Q: What does PBE0-D3(BJ) give for the gas-phase reaction TeMe(hmds) → TeMe + hmds (hmds: bis(trimethylsilyl)amido)?
A: The d(Te-N) to the leaving ligand in the reactant is 2.042 Å, the total Mayer-Wiberg bond order to the leaving ligand is 0.89, the k_rel (relaxed force constant) of the bond undergoing dissociation is 265 N/m, the q_Bader(leaving ligand) in the reactant is -0.45 e and the De (frozen fragment geometries) is 280 kJ mol⁻¹.

Q: What does PBE0-D3(BJ) give for the gas-phase reaction TeCl(NEtMe) → TeCl + NEtMe?
A: The d(Te-N) to the leaving ligand in the reactant is 1.961 Å, the total Mayer-Wiberg bond order to the leaving ligand is 1.03, the k_rel (relaxed force constant) of the bond undergoing dissociation is 326 N/m, the q_Bader(leaving ligand) in the reactant is -0.36 e and the De (frozen fragment geometries) is 238 kJ mol⁻¹.

Q: What does PBE0-D3(BJ) give for the gas-phase reaction TeCl(hmds) → TeCl + hmds (hmds: bis(trimethylsilyl)amido)?
A: The d(Te-N) to the leaving ligand in the reactant is 1.989 Å, the total Mayer-Wiberg bond order to the leaving ligand is 0.99, the k_rel (relaxed force constant) of the bond undergoing dissociation is 315 N/m, the q_Bader(leaving ligand) in the reactant is -0.39 e and the De (frozen fragment geometries) is 297 kJ mol⁻¹.

Task: estimate the PBE0-D3(BJ) result for the gas-phase reaction TeCl(NiPr2) → TeCl + NiPr2.
Answer: d(Te-N) to the leaving ligand in the reactant 1.955 Å, total Mayer-Wiberg bond order to the leaving ligand 1.05, k_rel (relaxed force constant) of the bond undergoing dissociation 351 N/m, q_Bader(leaving ligand) in the reactant -0.36 e and De (frozen fragment geometries) 249 kJ mol⁻¹